Calculated properties

DFT-PBEsol run on RuRh2Zn (space group Cmmm) finished: density of states within about 0.2 eV of the Fermi level = 1.051 states/eV per atom, mean Fermi velocity = 3.709 10⁵ m/s, shear modulus (Hill average) = 106.1 GPa, Young's modulus (Hill average) = 279.6 GPa, Poisson's ratio (Hill average) = 0.318, longitudinal speed of sound in a polycrystal = 5.869 km/s
DFT-HSE06 run on Pd3Zn (space group Pm-3m), (001) in-plane biaxial strain of +0.75% finished: lowest optical phonon at the zone centre (negative if imaginary) = 127.3 cm⁻¹
DFT (LDA) run on LiBiS2 (space group R-3m), (0001) in-plane biaxial strain of -0.75% finished: theoretical band gap = 1.2 eV
DFT-PBEsol run on Fr2CuBr5 (space group P4/mmm) finished: elastic constant C33 = 25.93 GPa, elastic constant C44 = 9.45 GPa, Poisson's ratio (Hill average) = 0.250, longitudinal speed of sound in a polycrystal = 2.001 km/s, transverse speed of sound in a polycrystal = 1.155 km/s, elastic Debye temperature = 115.6 K
M06-SX run on monoclinic Ba2BiSbO6, +3% [100] uniaxial strain, lateral dimensions fixed finished: theoretical smallest direct gap = 4.286 eV
DFT-r2SCAN run on CdHg3ZnTe5 (space group Imm2), at 2 GPa (remark: without LO-TO splitting) finished: highest zone-center phonon = 179 cm⁻¹
DFT-HSE06 run on TiSnO4 (space group I4_1/amd) finished: density = 5.320 g/cm³, mean distance to the nearest neighbour = 1.834 Å, lattice constant a = 6.608 Å, lattice constant c = 6.594 Å, mean distance from the Ti site to its 8 nearest neighbours = 2.588 Å
DFT-PBEsol run on YAgSe2 (space group P-3m1) (remark: without LO-TO splitting) finished: highest zone-center phonon = 204 cm⁻¹
rev-vdW-DF2 run on ZrV2B6 (space group P6/mmm) finished: density of states within about 0.2 eV of the Fermi level = 0.403 states/eV per atom
PET-OMat-S (machine-learned potential) run on Sn2In2Te5 (space group Cm) finished: formation energy = -0.2 eV per atom
r²SCAN+rVV10 run on TlCdFI2 (space group P21/m) (remark: doubtful: it relaxed to a cell whose proportions differ from the given one's by over 8%) finished: volume = 32 Å³ per atom
DD-RSH-CAM run on ordered Hg0.5Cd0.5S (space group Cm), at the lattice parameters of HgZnS2 (remark: doubtful: a control may not isolate what it is meant to, or may not be quite as described) finished: theoretical band gap = 1.9 eV